First-principles data

Ti4Al3 in P6/mmm was studied in EAM (force field) (remark: doubtful: it relaxed to a cell whose proportions differ from the given one's by over 8%), where its G$_H$ equals 43.84 GPa, its Hill Young's modulus E$_H$ equals 117.5 GPa, its elastic tensor component C$_{11}$ equals 189.2 GPa, its elastic tensor component C$_{12}$ equals 86.63 GPa, its elastic tensor component C$_{13}$ equals 83.01 GPa and its elastic tensor component C$_{33}$ equals 220.0 GPa. monoclinic ordered GeS$_{0.2}$Se$_{0.2}$Te$_{0.6}$ in Cm, #8 ((001) plane strained biaxially by -2%) was studied in DFT (PBEsol), where its lowest q = 0 optical phonon frequency ν$_{opt}$ (minus sign if imaginary) equals 45.92 cm^-1. rhombohedral LiCaRuGa$_3$ in R3m, #160 ((0001) plane strained biaxially by -0.75%) was studied in HISS+SOC, where its volume equals 17.2 Å3/atom. Within rVV10, monoclinic ZrMoS$_4$ in Pm, #6 ((001) plane strained biaxially by +3%) is found to have a volume of 21.1 Å3/atom. Within r²SCAN+SOC, monoclinic ordered BSi$_{0.5}$Ge$_{1.5}$P in C2, #5 (remark: doubtful: it includes the strain energy of another functional's geometry) is found to have an enthalpy of mixing ΔH$_{mix}$ from the I$\bar{4}$2d end members BSi$_2$P and BGe$_2$P of 1.228 meV/atom. Within PET-OMat-S (machine-learned potential), alpha-Li$_3$BN$_2$ (at 10 GPa) is found to have a lowest q = 0 optical phonon frequency ν$_{opt}$ (minus sign if imaginary) of 105.1 cm^-1. monoclinic Cs$_2$Al$_2$As$_2$S in C2/m, #12 (at 8 GPa) was studied in B3LYP, where its volume equals 25.7 Å3/atom. Within MACE-MPA-0 (machine-learned potential), rhombohedral Nb$_2$Fe$_3$Sn$_2$ in R3m, #160 (remark: without LO-TO splitting) is found to have a maximum zone-center phonon frequency (no LO-TO splitting) of 246 cm^-1. Within DFT-LDA, Ba2Nb2O7 in C2/m (at 12 GPa) is found to have a volume of 13.4 Å3/atom. Within DFT (PBEsol), BaSrAu4Ag2Zn4 in C2/m (at 6 GPa) is found to have an electronic DOS in a window of about ±0.4 eV centered on the Fermi energy of 0.336 states/eV per atom. Within HSE06 hybrid DFT, rhombohedral CdLa$_2$VO$_6$ in R$\bar{3}$, #148 is found to have a calculated band gap of 2.77 eV. trigonal ordered Rb$_{0.5}$Na$_{0.5}$ZnSb in P$\bar{3}$m1, #164 was studied in r2SCAN meta-GGA, where its enthalpy of formation equals -0.46 eV atom⁻¹. Within DFT (PBEsol), CdZn3SnO6 in R3m is found to have a lowest q = 0 optical phonon frequency ν$_{opt}$ (minus sign if imaginary) of 42.49 cm^-1. Within TPSS, AgYSSe in R3m is found to have an enthalpy of formation of -1.28 eV atom⁻¹. Within r²SCAN+D3(BJ)-ATM, monoclinic Sc$_3$Al$_3$PNO$_6$ in Cm, #8 is found to have a volume of 11.8 Å3/atom. monoclinic PtAg$_3$ in C2/m, #12 was studied in HSE06 hybrid DFT, where its calculated band gap equals 0.00 eV. tetragonal Sr$_2$ScSbO$_6$ in I4/m, #87 ((110) plane strained biaxially by -0.8%) was studied in DD-r²SCANH, where its calculated lowest direct band-gap energy E$_{dir}$ equals 7.003 eV. Within r2SCAN meta-GGA, tetragonal HfNi$_2$Si$_2$ in I4/mmm, #139 is found to have a phonon-limited basal-plane resistivity at room temperature of 15.61 μΩ-cm, a phonon-limited resistivity along the c axis at room temperature of 8.398 μΩ-cm, an EPC constant λ of 0.302 and an electron mean free path at room temperature of 8.733 nm. orthorhombic ordered Cd$_{0.5}$Mg$_{0.5}$S$_{0.5}$Se$_{0.5}$ in Pmm2, #25 was studied in r2SCAN meta-GGA (remark: without LO-TO splitting), where its maximum zone-center phonon frequency (no LO-TO splitting) equals 331 cm^-1. Within WC, IrPtCu2Al4 in Cmm2 (remark: doubtful: it includes the strain energy of another functional's geometry) is found to have an enthalpy of formation of -0.62 eV atom⁻¹. cubic Cs$_2$CuPbF$_6$ in Fm$\bar{3}$m, #225 (using the Cs$_2$AgPbF$_6$ cell parameters) was studied in LAK, where its net spin moment equals 0.10 μ_B/atom. orthorhombic CuInSTe in I2$_1$2$_1$2$_1$, #24 was studied in HSE06 hybrid DFT, where its calculated lowest direct band-gap energy E$_{dir}$ equals 0.778 eV. trigonal BaInBi in P3m1, #156 was studied in DFT (PBEsol), where its average electron effective mass equals 0.16 m₀. Within vdW-DF2, tetragonal ordered Cs$_{0.5}$Rb$_{0.5}$AgS in P4mm, #99 is found to have an enthalpy of formation of -0.76 eV atom⁻¹.